r2SCAN gives Nd2Rh4In3(041) surface [Cmce] a work function of 3.7 eV.
r²SCAN+rVV10 gives HfMoO4(001) surface [P21/c] a work function of 4.8 eV.
r2SCAN predicts that the (10-11) surface of nickeline (NiAs) [P63/mmc] (no spin) has a work function of 4.9 eV.
r2SCAN predicts that Hf5Zr3N2(031) surface [Ibam] has a work function of 3.4 eV.